Computed values

DFT (r2SCAN) predicts that the neutral Rh vacancy in trigonal Fe$_5$Rh (No. 164) (36-atom supercell) has a density of states within about 0.4 eV of the Fermi level of 0.625 states/eV per atom, a spin polarisation near the Fermi level of -51.65 % and a largest spin moment on one atom of 2.921 μB.
DFT (PBEsol) predicts that a thin (11$\bar{2}$0)-oriented layer of BaMoF$_6$ (about 11 Å thick, orientation given in the ordered crystal's axes, with chlorine in place of the outermost fluorine) has a mean distance to the nearest neighbour of 2.109 Å, a height between the outermost atoms of 11.46 Å and a distance from a replaced site to the nearest atom of the rest of the film of 2.321 Å.
r²SCAN+SOC gives a neutral Mg vacancy in MgYSn2 (P4/mmm) (32-atom cell, from the pure elements) a defect formation energy of 0.53 eV.
CAM-B3LYP gives neutral H at an interstitial site in monoclinic La$_2$WO$_6$ (No. 14) (36-atom supercell) a theoretical gap between filled and empty levels of 4.547 eV, a net spin moment of the cell of 1 μB and a largest spin moment on one atom of 0.474 μB.
hybrid DFT (HSE06) gives the (111) surface of Y2Ni6B (Fm-3m) (17.8 Å film) (remark: doubtful: it includes the strain energy of another functional's geometry) a surface energy of 1.31 J/m².
r²SCAN+SOC gives the tetragonal SrCu$_2$SiS$_4$(100) surface (No. 121) (d$_{slab}$ = 12.3 Å) (remark: doubtful: it includes the strain energy of another functional's geometry) a surface energy of 0.43 J/m².
r²SCAN+SOC gives a Ba substitutional on La (next to 4 La and 12 Pt) in monoclinic La$_3$YPt$_8$ (No. 8) (1 out of 9) (remark: doubtful: it includes the strain energy of another functional's geometry) a substitution energy of 1.01 eV.
DFT (r2SCAN) gives monoclinic Hf$_2$ZrTiN$_4$ (No. 12) a shortest distance between two atoms of 2.184 Å.
DFT (r2SCAN) gives the half-Heusler TaIrGe(110) surface (d$_{slab}$ = 8.4 Å) a work function of 4.44 eV.
MACE-MPA-0+D3(BJ) (machine-learned potential) gives Hf₄SeSTe₆ (P3m1, no. 156) a volume of 27.8 Å³ per atom.
DFT (r2SCAN) predicts that the triclinic InGa$_3$PSb$_3$(010) surface (No. 1) (d$_{slab}$ = 6.4 Å) has an ionization potential of 4.94 eV.
HSE06+D3(BJ) predicts that neutral Te on the Mo site (site 1 of 4) in monoclinic Mo$_4$S$_4$Se$_3$Te (No. 8) (24-atom supercell) has a theoretical widest gap near the Fermi level of 0.635 eV and a theoretical gap between filled and empty levels of 0.100 eV.